[r2SCAN+rVV10] methylated amorphous SiO₂ with 2.8 × 10¹⁴ Si-CH₃/cm² and 1.4 × 10¹⁴ OH/cm² (SiOCH model), reaction AsH3 → AsH2* + H* (with the H going to the surface's O, opening one of the surface's Si-O bonds), lateral cell area: 1.45 nm² (remark: one patch of a glass that a learned potential made; the slab may have a lower form): dTS(H–O) of the bond formed in the reaction = 1.04 angstrom, dTS(As–Si) of the bond formed in the reaction = 2.83 angstrom, dTS(As–H) of the bond cleaved in the reaction = 2.03 angstrom, dTS(O–Si) of the bond cleaved in the reaction = 1.88 angstrom, lower bound on the imaginary frequency of the transition state = 180 cm^-1